First-principles data

## monoclinic Al<sub>3</sub>BNP<sub>3</sub> (Cm, no. 8)
hybrid DFT (HSE06) results
shortest B–neighbor distance in the first coordination shell: 1.605 angstrom
longest B–neighbour distance in the first coordination sphere: 1.605 angstrom